Computed values

LDA predicts that GaCdCuO₃ [P3m1, No. 156] (at 8 GPa) has a density of states within about 0.2 eV of the Fermi energy of 0.619 states/eV per atom.
r²SCAN predicts that HgCsIBr₂ [P4/mmm, No. 123] has a density of states within about 0.2 eV of the Fermi energy of 0.123 states/eV per atom.
PBE gives Hf₃Si₂ [P4/mbm, No. 127] a density of states within about 0.2 eV of the Fermi energy of 0.687 states/eV per atom.
PBEsol predicts that MnCoB4 [Pmm2] (+2.4% biaxial strain in the (001) plane) has a density of states within about 0.2 eV of the Fermi energy of 0.268 states/eV per atom and an average of the two in-plane principal stresses (tension taken as positive) of 14.08 GPa.
PBE gives PtWSe₄ [P2/m, No. 10] a density of states within about 0.2 eV of the Fermi energy of 0.510 states/eV per atom.
rSCAN predicts that an ultrathin sheet of NbS₂ (niobium(IV) sulfide) (uniaxial ΔL/L_0 = +3% along the in-plane direction orthogonal to a shortest lattice vector) has a density of states within about 0.2 eV of the Fermi energy of 0.896 states/eV per atom.
LDA gives In₃AsSb₂ [I4/mmm, No. 139] (-3% equibiaxial strain in (001)) (remark: doubtful: the k-mesh, or the interpolation on it, may be too coarse) a density of states within about 0.2 eV of the Fermi energy of 0.570 states/eV per atom.
LDA gives In3NPAs [P3m1] a density of states within about 0.2 eV of the Fermi energy of 0.115 states/eV per atom.
LDA predicts that NiCoPBr [P3m1, No. 156] (remark: doubtful) has a density of states within about 0.2 eV of the Fermi energy of 0.601 states/eV per atom and an electron spin polarization in an energy window around E_F of -29.68 %.
AM05 gives Pb₂Co₃S₂ [R3̄m, No. 166] a density of states within about 0.2 eV of the Fermi energy of 0.709 states/eV per atom, an electron spin polarization in an energy window around E_F of 29.58 % and a largest atomic spin magnetic moment of 0.263 μ_B.
PBE gives MgZrH6 [R-3m] (remark: doubtful: the k-mesh, or the interpolation on it, may be too coarse) a density of states within about 0.2 eV of the Fermi energy of 0.043 states/eV per atom.
RPBE predicts that In₄Ag₃Au [P3m1, No. 156] has a density of states within about 0.2 eV of the Fermi energy of 0.314 states/eV per atom.
PBEsol gives CuNiCo₂ [Cm, No. 8] a density of states within about 0.2 eV of the Fermi energy of 1.077 states/eV per atom, a mean Fermi speed of 2.567 10⁵ m/s, an electron spin polarization in an energy window around E_F of -69.18 % and a largest atomic spin magnetic moment of 1.655 μ_B.
PBEsol gives KSn2 [Fd-3m] (remark: doubtful) a density of states within about 0.2 eV of the Fermi energy of 0.928 states/eV per atom.
PBEsol predicts that hcp elemental cadmium [P6₃/mmc, No. 194] has a density of states within about 0.2 eV of the Fermi energy of 0.228 states/eV per atom and a mean Fermi speed of 13.89 10⁵ m/s.
r²SCAN predicts that stannite-type copper manganese tin selenide has a density of states within about 0.2 eV of the Fermi energy of 0.034 states/eV per atom, an electron spin polarization in an energy window around E_F of 19.44 % and a largest atomic spin magnetic moment of 4.347 μ_B.
PBE gives In2NP [R-3m] a density of states within about 0.2 eV of the Fermi energy of 0.284 states/eV per atom.
r²SCAN+rVV10 gives BiGaI [P3̄m1, No. 164] (remark: doubtful) a density of states within about 0.2 eV of the Fermi energy of 0.369 states/eV per atom.
LDA gives VBiSe₄ [P6̄m2, No. 187] a density of states within about 0.2 eV of the Fermi energy of 0.732 states/eV per atom, an electron spin polarization in an energy window around E_F of -21.56 % and a largest atomic spin magnetic moment of 0.610 μ_B.
r²SCAN gives Ni₂NH [P4̄m2, No. 115] (at 8 GPa) (remark: doubtful) a density of states within about 0.2 eV of the Fermi energy of 0.168 states/eV per atom.
PBE gives LuPt2Si2 [I4/mmm] a density of states within about 0.2 eV of the Fermi energy of 0.545 states/eV per atom.
PBE gives AgW₂ [Fmmm, No. 69] (-1.5% uniaxial deformation along [100]) a density of states within about 0.2 eV of the Fermi energy of 0.732 states/eV per atom, a mean Fermi speed of 4.839 10⁵ m/s, a ΔE vs. the undeformed cell of 2.294 meV per atom and a σ_uniaxial (tensile > 0) of -2.689 GPa.
PBEsol predicts that RhAl3 [Pm-3m] (-2% uniaxial strain along [111]) has a density of states within about 0.2 eV of the Fermi energy of 0.313 states/eV per atom, a mean Fermi speed of 6.252 10⁵ m/s, a ΔE vs. the undeformed cell of 3.173 meV per atom and a σ_uniaxial (tensile > 0) of -3.738 GPa.
SCAN gives Al (aluminium) [Fm3̄m, No. 225] a density of states within about 0.2 eV of the Fermi energy of 0.378 states/eV per atom and a mean Fermi speed of 15.26 10⁵ m/s.